* nickel–zirconium neutral-atom pair in isolation, pair energy minus the sum of the isolated-atom energies, lowest state found: scalar-relativistic PBE0 (remark: not checked against measurements) interatomic potential at 2 Å -1.951 eV
* hydrogen–potassium neutral-atom pair in isolation, pair energy minus the sum of the isolated-atom energies, lowest state found: scalar-relativistic PBE0 (remark: not checked against measurements) interatomic potential at 1.2 Å 3.860 eV, interatomic potential at 1.3 Å 2.345 eV, interatomic potential at 1.4 Å 1.181 eV, interatomic potential at 1.5 Å 0.294 eV, interatomic potential at 1.6 Å -0.373 eV, interatomic potential at 1.8 Å -1.211 eV
* aluminum–sulfur neutral-atom pair in isolation, pair energy minus the sum of the isolated-atom energies, lowest state found: scalar-relativistic Hartree-Fock (remark: not checked against measurements) interatomic potential at 1.5 Å 4.598 eV, interatomic potential at 1.6 Å 1.374 eV, interatomic potential at 1.8 Å -1.775 eV
* tin–osmium neutral-atom pair in isolation, pair energy minus the sum of the isolated-atom energies, lowest state found: scalar-relativistic ωB97M-V (remark: not checked against measurements) interatomic potential at 0.4 Å 8318.2 eV, interatomic potential at 0.45 Å 5762.6 eV, interatomic potential at 0.5 Å 4122.3 eV, interatomic potential at 0.6 Å 2261.0 eV, interatomic potential at 0.7 Å 1295.1 eV, interatomic potential at 0.8 Å 761.2 eV
* beryllium–sulfur neutral-atom pair in isolation, pair energy minus the sum of the isolated-atom energies, lowest state found: scalar-relativistic PBE0 (remark: not checked against measurements) interatomic potential at 0.7 Å 73.90 eV, interatomic potential at 0.8 Å 49.20 eV, interatomic potential at 0.9 Å 33.05 eV, interatomic potential at 1 Å 21.11 eV, interatomic potential at 1.1 Å 12.18 eV, interatomic potential at 1.2 Å 5.889 eV
* sulfur–cesium neutral-atom pair in isolation, pair energy minus the sum of the isolated-atom energies, lowest state found: scalar-relativistic ωB97M-V (remark: not checked against measurements) interatomic potential at 0.6 Å 929.4 eV, interatomic potential at 0.7 Å 563.0 eV, interatomic potential at 0.8 Å 361.7 eV, interatomic potential at 0.9 Å 245.3 eV, interatomic potential at 1 Å 169.1 eV, interatomic potential at 1.1 Å 116.9 eV
* an isolated pair of neutral Si and Sb atoms, lowest electronic state found, relative to the separate atoms: scalar-relativistic r²SCAN (remark: not checked against measurements) interatomic potential at 0.25 Å 7650.7 eV, interatomic potential at 0.3 Å 5101.9 eV, interatomic potential at 0.35 Å 3541.3 eV, interatomic potential at 0.45 Å 1802.3 eV, interatomic potential at 0.5 Å 1335.5 eV, interatomic potential at 0.6 Å 788.2 eV
* platinum–lead neutral-atom pair in isolation, pair energy minus the sum of the isolated-atom energies, lowest state found: scalar-relativistic PBE0 (remark: not checked against measurements) interatomic potential at 1 Å 386.6 eV, interatomic potential at 1.1 Å 247.6 eV